First-principles data

r2SCAN meta-GGA predicts that La2YAu [Imm2, #44] has an Au-site Vzz of -14.3 ×10²¹ V/m², an EFG asymmetry (Au) of 0.29, an Au NQCC (absolute value) of 189 MHz and a frequency of the uppermost Au NQR line of 95.9 MHz.